Calculated properties

formula  space group  case  method  remark  result
cobalt gallium boride Co$_{21}$Ga$_2$B$_6$  No. 225  (100)-oriented surface, terminated by 4 Co over 4 Co and Co$_5$B$_4$  DFT-r2SCAN  -  work function 4.5 eV
strontium copper zinc oxide Sr$_9$Cu$_2$Zn$_4$O$_{14}$  No. 12  missing copper atom (VCu)  DD-RSH-CAM  -  (1+/0) defect level above the top of the valence band 1.52 eV; (1+/0) defect level below the bottom of the conduction band 3.27 eV; (0/1−) defect level above the top of the valence band 2.06 eV; (0/1−) defect level below the bottom of the conduction band 2.73 eV
Cu$_3$Se$_2$Te$_2$V  No. 35  (021)-oriented surface, terminated by V over Se  DFT-r2SCAN  -  work function 4.4 eV
Ba2CaSnSe4  P2/m  neutral Sn vacancy, Sn-rich  r2SCAN+rVV10  -  E$_f$ 2.3 eV
C$_4$Cs$_4$N$_4$Re$_6$S$_9$  No. 2  (11-1)-oriented surface, terminated by 2 N (out of CsN$_2$S$_2$) over Cs (out of Cs$_2$S$_2$), 2 C, CsS$_2$ (out of Cs$_2$S$_2$), 2 S, 2 Re, CsS$_2$ (out of CsN$_2$S$_2$) and CsN$_2$S$_2$, from the bulk band edges  r2SCAN+rVV10  -  electron affinity χ 3.4 eV
mercury cadmium oxide HgCdO$_2$  No. 12  manganese dopant on a cadmium site (MnCd)  r2SCAN with HSE06 band edges  further charges may be stable; The perfect crystal gains by a distortion that a defect or a carrier set off in another calculation, so it is probably unstable at 0 K, and these numbers are for the undistorted form  no. of unpaired e⁻ (charge +2) 3
monoclinic O$_2$Zr  No. 14  complex of a nitrogen dopant on an oxygen site and a tantalum dopant on a zirconium site (NO–TaZr)  DFT-HSE06  shallow levels aren't counted  lowest stable net charge -1 e
Co-Ni compound Co$_3$Ni$_8$  No. 12  (31-2)-oriented surface, terminated by Co$_3$Ni$_8$ over Co$_3$Ni$_8$  DFT-r2SCAN  -  directionally averaged tensile surface stress 2.2 N/m
Lu$_2$O$_4$  No. 12  (001)-oriented surface, terminated by O over Lu, from the bulk band edges  DFT-HSE06  -  valence band maximum below the vacuum level 6.7 eV
double perovskite La$_2$NaO$_6$Os  -  (010)-oriented surface, terminated by O over O  DFT-r2SCAN  -  Δz of surface O (positive away from the slab center) -0.22 Å
orthorhombic carnegieite AlNaO$_4$Si  -  fluorine dopant on an oxygen site (FO), site 4a at -0.01 0.62 0.71, in the growth that favours it most  r2SCAN with HSE06 band edges  further charges may be stable  formation energy E$_f$ of the defect with charge +1 for a Fermi level at the top of the valence band -2.66 eV; formation energy E$_f$ of the defect with charge 0 for a Fermi level at the top of the valence band 2.50 eV; formation energy E$_f$ of the defect with charge -1 for a Fermi level at the top of the valence band 7.47 eV
bixbyite In$_2$O$_3$  -  S$_{\mathrm{i}}$ diffusion, q=+2  DFT-r2SCAN  -  ΔE$_m$ for 3D migration 1.46 eV
Ba3GeO5  P4/ncc  (101) surface, ending in half a plane of O over O, O, Ba2O, O, Ba2Ge2, O, Ba2O, O, O, 2 O and O, from the bulk band edges  DFT-HSE06  -  electron affinity χ 0.4 eV
Al0.733Mn0.267As  F-43m  random alloy  DFT-r2SCAN  -  V/N 23 Å^3/atom
calcium nickel tungsten oxide Ca$_2$NiWO$_6$  No. 14  (010)-oriented surface, terminated by O over O, from the bulk band edges  r2SCAN+U  -  electron affinity χ 3.4 eV
nickel iridium selenide NiIrSe$_4$  No. 10  -  r2SCAN+rVV10  -  interlayer d-spacing of the bulk 5.01 Å; shortest interatomic distance between layers 2.96 Å